Simulation summary

- AuSn3Sb(001) surface (P21/c, No. 14), thickness t = 5.9 Å: PBEsol WF 4.14 eV
- V3Te2 (I4/mmm, No. 139), two-dimensional (2D) nanosheet, number of layers: 2: rVV10 WF 4.02 eV
- TiCo2Al3(110) surface (P4/mmm, No. 123), thickness t = 6.0 Å: PBEsol WF 4.57 eV
- LaNi4In6(001) surface (I-42m, No. 121), thickness t = 9.5 Å: HSE06 WF 4.27 eV
- CaInN, (100) thin film, film thickness ~11 Å, plane indexed on the ordered lattice, Hg replacing the outermost In atoms: PBEsol WF 3.55 eV
- NbFeIrAl(110) surface (F-43m, No. 216), thickness t = 8.6 Å: r2SCAN+rVV10 WF 4.76 eV
- Ta4Co5 (I4/mmm), (100) surface, 8.0 Å film: MVS WF 3.80 eV
- Mn2Zn5, (001) film, about 10 Å thick ({11-23} on the underlying hexagonal axes): PBEsol (remark: not the ground state) WF 4.05 eV
- ThCr2Si2-type SrRh2As2(101) surface, thickness t = 11.4 Å: HSE06 WF 4.29 eV
- Nb5Ir4Pd (P4/mmm), (110) surface, 6.0 Å film: LDA WF 4.17 eV
- Mg2Pd2Ga3 (C2/m), (001) surface, 12.4 Å film: r2SCAN WF 4.16 eV
- Mg3WN3(001) surface (Cmcm, No. 63), thickness t = 11.1 Å: vdW-DF-cx WF 3.06 eV
- TiTaMoCo(110) surface (F-43m, No. 216), thickness t = 4.3 Å: N12 WF 3.94 eV
- Hf2Ge(101) surface (I4/mcm, No. 140), thickness t = 4.1 Å: r2SCAN WF 3.72 eV
- NbWSSe3 (Pmn21, No. 31), two-dimensional (2D) nanosheet, number of layers: 4: HSE06+D3(BJ) (remark: doubtful) WF 5.71 eV
- Mg4GaSn, (101) thin film, approx. thickness: 11 Å, orientation: {111} (parent cubic basis), substitution: Cd for outermost Mg: PBEsol WF 4.34 eV
- Ba3MgAg2(110) surface (P4/mmm, No. 123), thickness t = 5.7 Å: HSE06 WF 2.21 eV
- Sr2Pd2Al(100) surface (Fdd2, No. 43), thickness t = 7.7 Å: r2SCAN WF 2.94 eV
- ScHfRhCo(110) surface (F-43m, No. 216), thickness t = 6.7 Å: r2SCAN WF 4.06 eV
- La2Cu2O5(010) surface (Pbam, No. 55), thickness t = 10.4 Å: LDA WF 4.55 eV
- Mg2Y3Sc(101) surface (P4/mmm, No. 123), thickness t = 10.4 Å: r2SCAN WF 3.29 eV
- NbMnAs(10-10) surface (P-62m, No. 189), thickness t = 22.3 Å: HSE12s (remark: not the ground state; doubtful) WF 3.90 eV
- Mg3PtAl3Ge2(10-10) surface (P-62m, No. 189), thickness t = 17.5 Å: PBEsol WF 3.91 eV
- YPtPdIn, (110) thin film, t ≈ 12 Å, outermost In atoms replaced with Al: HSE06 WF 3.40 eV
- PtZn3(100) surface (Pmmn, No. 59), thickness t = 6.5 Å: r2SCAN+SOC WF 4.71 eV
- MgAu2Ga(10-10) surface (P63/mmc, No. 194), thickness t = 7.6 Å: HSE06 WF 4.37 eV
- V4ZnGeC2(11-20) surface (P-6m2, No. 187), thickness t = 5.9 Å: r2SCAN+rVV10 WF 4.02 eV
- BaSrMg2Bi4 (I4mm), (100) surface, 6.9 Å film: PBEsol WF 3.90 eV
- YIr4Ga6, (001) thin film, ~9 Å thick, indexed on the ordered crystal's axes: HSE06 (remark: doubtful: this k-mesh is coarse for a metal) WF 4.51 eV
- Ta2Pt(001) surface (I4/mmm, No. 139), thickness t = 12.7 Å: PBEsol WF 5.13 eV
- RuIr(11-20) surface (P-6m2, No. 187), thickness t = 6.8 Å: HSE06 WF 4.63 eV
- ScNb2B4 (Immm), (010) surface, 6.7 Å film: r2SCAN WF 4.24 eV